DFT-r2SCAN predicts that VO (space group Pmmn) has a shear modulus G of 99 GPa and a tensile modulus of 252 GPa.
DFT-r2SCAN predicts that MgZnSi2P4 (space group I-4) has a shear modulus G of 47 GPa and a tensile modulus of 119 GPa.
DFT-PBEsol gives Lu2AgHg (space group Fm-3m) a shear modulus G of 30 GPa and a tensile modulus of 80 GPa.
r²SCAN+rVV10 gives Hf2Se3S3 (space group Pm) a shear modulus G of 23 GPa and a tensile modulus of 58 GPa.
DFT-r2SCAN gives ordered Ba<sub>0.5</sub>Ca<sub>0.5</sub>O (space group Pnma) a shear modulus G of 39 GPa and a tensile modulus of 101 GPa.
r²SCAN+U gives TmCrO3 (space group Pnma) a shear modulus G of 110 GPa and a tensile modulus of 282 GPa.
DFT-r2SCAN predicts that Mn<sub>2</sub>NdO<sub>7</sub>Sr<sub>2</sub> (space group I4/mmm) has a shear modulus G of 90 GPa and a tensile modulus of 228 GPa.
In experiments on MgSiO3 (perovskite (GdFeO3 type), Pnma), the shear modulus is 184.2 GPa (Hill average). In experiments on MgSiO3 (phase not stated), the Young's modulus is 90 GPa (ceramic). DFT-r2SCAN predicts that CaIrO3-type magnesium metasilicate has a shear modulus G of 130 GPa and a tensile modulus of 326 GPa.